Computed values

According to transition-state theory on optB88-vdW//r2SCAN+rVV10, the reaction O-H* + HfCp(NMe2)3 → O-Hf(C5H5)(NMe2)2* + HNMe2 (HfCp(NMe2)3 = (cyclopentadienyl)tris(dimethylamido)hafnium) at a full inhibitor layer of 2,2,6,6-tetramethyl-3,5-heptanedione (enol) (bound by Hthd + OH* → C11H19O2* + H2O; 1.7 per nm²), less one molecule per cell, on amorphous HfO2 with 6.7 OH per nm² (1.19 nm² cell, gas at 10 Pa) (remark: not checked against measurements; one patch of a glass that a learned potential made; with estimated vibrations) has an Arrhenius parameter E_a for the rate constant from the adsorbed state at 250 °C of 0.28 eV, a log k (base 10, k in s⁻¹) for the surface reaction from the adsorbed state at 250 °C of 8.3, a log10 of the reverse rate constant in s⁻¹ at 250 °C of 10.3 and a log10 of the reaction probability per surface collision at 250 °C of 0.0.
According to transition-state theory on ωB97M-V//r2SCAN+rVV10, the reaction [C4H9O3P]H* + RuO4 → [C4H9O3P]ORuO2(OH)* at a full inhibitor layer of butylphosphonic acid (bound by BuPO3H2 + OH* → PC4H10O3* + H2O; 0.7 per nm²) on SiOCH model surface of methylated a-SiO2 (2.8 Si-CH3/nm², 1.4 OH/nm²) (at a gas pressure of 10 Pa, in a 1.45 nm² simulation cell) (remark: not checked against measurements; its electronic state is in doubt; one patch of a glass that a learned potential made; the slab may have a lower form; with estimated vibrations) has an Arrhenius parameter E_a for the rate constant from the adsorbed state at 250 °C of 0.99 eV, a log k (base 10, k in s⁻¹) for the surface reaction from the adsorbed state at 250 °C of 2.9, a log10 of the reverse rate constant in s⁻¹ at 250 °C of -17.6 and a log10 of the reaction probability per surface collision at 250 °C of -9.8.
According to transition-state theory on optB88-vdW//r2SCAN+rVV10, the reaction [C2H5O]* + MoF6 → F* + [C2H5O]MoF5 at a full inhibitor layer of ethanol (bound by EtOH → C2H5O* + ½ H2; 6.7 per nm²) on clean TiN(100) (at a gas pressure of 10 Pa, in a 1.78 nm² simulation cell) (remark: not checked against measurements; each molecule is taken to wait as the bound ion; from a constrained structure, not a true saddle; its electronic state is in doubt; the adsorbed precursor is ionized, so this holds only at about one per cell; with estimated vibrations) has an Arrhenius parameter E_a for the rate constant from the adsorbed state at 400 °C of 1.48 eV and a log k (base 10, k in s⁻¹) for the surface reaction from the adsorbed state at 400 °C of -0.3.
According to transition-state theory on r2SCAN+rVV10, the reaction Hf(OtBu)4 → C16H35HfO4* + H* (by C-H scission; Hf(OtBu)4 = tetrakis(tert-butoxo)hafnium) at a full inhibitor layer of acetic acid (bound by AcOH → C2H3O2* + ½ H2; 7.6 per nm²), less one molecule per cell, on clean Ru(0001) surface (at a gas pressure of 10 Pa, in a 1.57 nm² simulation cell) (remark: not checked against measurements; with estimated vibrations) has an Arrhenius parameter E_a for the rate constant from the adsorbed state at 250 °C of 1.62 eV, a log10 of the pre-exponential factor for the reaction from the adsorbed state in s⁻¹ at 250 °C of 11.4, a log k (base 10, k in s⁻¹) for the surface reaction from the adsorbed state at 250 °C of -4.3, a log10 of the reverse rate constant in s⁻¹ at 250 °C of 7.9 and a log10 of the reaction probability per surface collision at 250 °C of -18.9.
At the transition-state theory on optB88-vdW//r2SCAN+rVV10 level, the reaction [C5H7O2]* + Mo(MeCp)(CO)2(NO) → [C5H7O2]Mo(MeCp)(CO)(NO)* + CO (Mo(MeCp)(CO)2(NO) = dicarbonyl(methylcyclopentadienyl)(nitrosyl)molybdenum) at a full inhibitor layer of acetylacetone (enol) (bound by Hacac + OH* → C5H7O2* + H2O; 3.6 per nm²) on amorphous Al2O3 with 7.2 OH/nm² (at a gas pressure of 10 Pa, in a 1.11 nm² simulation cell) (remark: not checked against measurements; an unconfirmed saddle; one patch of a glass that a learned potential made; the slab has a lower form; with estimated vibrations) shows an Arrhenius parameter E_a for the rate constant from the adsorbed state at 250 °C of 1.51 eV, a log k (base 10, k in s⁻¹) for the surface reaction from the adsorbed state at 250 °C of -3.2, a log10 of the reverse rate constant in s⁻¹ at 250 °C of 8.7 and a log10 of the reaction probability per surface collision at 250 °C of -14.7.
At the transition-state theory on optB88-vdW//r2SCAN+rVV10 level, the reaction O-H* + butanal → O-(butanal·H)* on amorphous TiO2 with 4.1 OH/nm² (at a gas pressure of 10 Pa, in a 1.46 nm² simulation cell) (remark: r2SCAN+rVV10 missed its lab check on sticking probabilities; one patch of a glass that a learned potential made) shows an Arrhenius parameter E_a for the rate constant from the adsorbed state at 250 °C of 0.64 eV, a log k (base 10, k in s⁻¹) for the surface reaction from the adsorbed state at 250 °C of 5.8, a log10 of the reverse rate constant in s⁻¹ at 250 °C of 10.2 and a log10(r_fwd / s⁻¹) per site at 250 °C, reverse reaction neglected of 3.2.
According to transition-state theory on rev-vdW-DF2//r2SCAN+rVV10, the reaction AlMe3 → AlMe2* + Me* (AlMe3 = trimethylaluminium) at a full inhibitor layer of aniline (bound by aniline → C6H6N* + ½ H2; 2.0 per nm²), less one molecule per cell, on clean W(110) surface (at a gas pressure of 10 Pa, in a 1.48 nm² simulation cell) (remark: not checked against measurements; with estimated vibrations) has an Arrhenius parameter E_a for the rate constant from the adsorbed state at 250 °C of 0.20 eV, a log k (base 10, k in s⁻¹) for the surface reaction from the adsorbed state at 250 °C of 11.2, a log10 of the reverse rate constant in s⁻¹ at 250 °C of 6.4 and a log10 of the reaction probability per surface collision at 250 °C of 0.0.
At the transition-state theory on HSE06-D3(BJ)//r2SCAN+rVV10 level, the reaction Si-H* + HfCpCl3 → Si-Cl* + HfH(C5H5)Cl2 (HfCpCl3 = trichloro(cyclopentadienyl)hafnium) on Si(100)-(2×1):H with one H per dimer atom (at a gas pressure of 10 Pa, in a 1.18 nm² simulation cell) (remark: r2SCAN+rVV10 missed its lab check on sticking probabilities) shows an Arrhenius parameter E_a for the rate constant from the adsorbed state at 250 °C of 1.11 eV, a log k (base 10, k in s⁻¹) for the surface reaction from the adsorbed state at 250 °C of 1.2, a log10 of the reverse rate constant in s⁻¹ at 250 °C of 9.3 and a log10 of the reaction probability per surface collision at 250 °C of -10.9.
According to transition-state theory on ωB97M-V//r2SCAN+rVV10, the reaction N-H* + Hf(NMe2)4 → N-Hf(NMe2)3* + HNMe2 (Hf(NMe2)4 = tetrakis(dimethylamido)hafnium) at a full inhibitor layer of benzotriazole (bound by benzotriazole + NH2* → C6H4N3* + NH3; 3.4 per nm²), less one molecule per cell, on a-Si3N4 surface bearing 4.3 NH2 groups and 4.3 NH groups per nm² (at a gas pressure of 10 Pa, in a 1.16 nm² simulation cell) (remark: not checked against measurements; its edge-sharing tetrahedra may be unusually reactive; one patch of a glass that a learned potential made; the slab has a lower form; with estimated vibrations) has an Arrhenius parameter E_a for the rate constant from the adsorbed state at 250 °C of 1.44 eV, a log k (base 10, k in s⁻¹) for the surface reaction from the adsorbed state at 250 °C of -5.4, a log10 of the reverse rate constant in s⁻¹ at 250 °C of 11.1 and a log10 of the reaction probability per surface collision at 250 °C of -13.5.
At the transition-state theory on rev-vdW-DF2//r2SCAN+rVV10 level, the reaction Ru(tmm)(CO)3 → Ru(tmm)(CO)2* + CO* (Ru(tmm)(CO)3 = tricarbonyl(trimethylenemethane)ruthenium) at a full inhibitor layer of pivalic acid (bound by tBuCOOH → C5H9O2* + ½ H2; 3.4 per nm²) on bare Cu(111) (1.48 nm² cell, gas at 10 Pa) (remark: not checked against measurements; an unconfirmed saddle; the inhibitors move aside, over an unknown barrier; with estimated vibrations) shows an Arrhenius parameter E_a for the rate constant from the adsorbed state at 250 °C of 2.68 eV, a log k (base 10, k in s⁻¹) for the surface reaction from the adsorbed state at 250 °C of -12.7, a log10 of the reverse rate constant in s⁻¹ at 250 °C of 2.9 and a log10(r_fwd / s⁻¹) per site at 250 °C, reverse reaction neglected of -23.4.
At the transition-state theory on r2SCAN+rVV10 level, the reaction Ru(tmm)(CO)3 → C7H5O3Ru* + H* (by C-H scission; Ru(tmm)(CO)3 = tricarbonyl(trimethylenemethane)ruthenium) at a full inhibitor layer of butanethiol (bound by BuSH → C4H9S* + ½ H2; 6.1 per nm²) on bare Co(0001) (1.47 nm² cell, gas at 10 Pa) (remark: not checked against measurements; from a constrained structure, not a true saddle; the inhibitors move aside, over an unknown barrier; the top may be a constrained point on the way into the layer; with estimated vibrations) shows an Arrhenius parameter E_a for the rate constant from the adsorbed state at 250 °C of 6.40 eV, a log10 of the pre-exponential factor for the reaction from the adsorbed state in s⁻¹ at 250 °C of 12.5, a log k (base 10, k in s⁻¹) for the surface reaction from the adsorbed state at 250 °C of -49.2 and a log10 of the reaction probability per surface collision at 250 °C of -64.8.
According to transition-state theory on rev-vdW-DF2//r2SCAN+rVV10, the reaction MoCp2H2 → C10H11Mo* + H* (by C-H scission; MoCp2H2 = bis(cyclopentadienyl)dihydridomolybdenum) at a full inhibitor layer of acetylacetone (enol) (bound by Hacac → C5H7O2* + ½ H2; 3.3 per nm²) on clean Mo(110) surface (at a gas pressure of 10 Pa, in a 1.54 nm² simulation cell) (remark: not checked against measurements; a higher saddle may lie on the way; with estimated vibrations) has an Arrhenius parameter E_a for the rate constant from the adsorbed state at 250 °C of 3.52 eV, a log k (base 10, k in s⁻¹) for the surface reaction from the adsorbed state at 250 °C of -22.0 and a log10 of the reaction probability per surface collision at 250 °C of -35.1.